DFT-r2SCAN predicts that La6MoO12 (space group R-3) (-0.75% equibiaxial strain in (10-10)) has a lattice constant c of 9.864 Å, a density of 6.174 g/cm³, a mean distance to the nearest neighbour of 2.185 Å, a shortest distance from La to its first shell of neighbours of 2.319 Å, a longest distance from La to its first shell of neighbours of 2.773 Å and a strain normal to the (10-10) plane of 0.717 %. DFT-r2SCAN gives Pb4SiGe3 (space group Pmm2) (remark: doubtful: two programs disagree under PBEsol) a lattice constant c of 15.96 Å. HSE06+D3 predicts that PtO2 (space group R-3m) (remark: doubtful: two programs disagree under rVV10) has a lattice constant c of 12.98 Å. r2SCAN+D3(BJ) gives TiSnTaSe6 (space group P3m1) (-2% equibiaxial strain in (10-10)) a lattice constant c of 18.13 Å, a density of 6.693 g/cm³, a mean distance to the nearest neighbour of 2.600 Å, a shortest distance from Ta to its first shell of neighbours of 2.605 Å, a longest distance from Ta to its first shell of neighbours of 2.621 Å and a strain normal to the (10-10) plane of 0.754 %. r2SCAN+rVV10 gives FeF4 (space group Cmmm) (uniaxial strain ε = +0.75% along [100]) (remark: not the ground state) a lattice constant c of 3.002 Å, a density of 3.632 g/cm³, a mean distance to the nearest neighbour of 1.795 Å, a shortest distance from F to its first shell of neighbours of 1.703 Å and a longest distance from F to its first shell of neighbours of 1.933 Å. DFT-r2SCAN predicts that monoclinic BaCO3 (remark: doubtful) has a lattice constant c of 6.880 Å. DFT-r2SCAN predicts that K2LiSb (space group R3m) (remark: doubtful: two programs disagree under PBEsol) has a lattice constant c of 17.02 Å. DFT-r2SCAN gives Nb2VAu9 (space group P-3m1) (remark: doubtful: two programs disagree under PBEsol) a lattice constant c of 7.179 Å.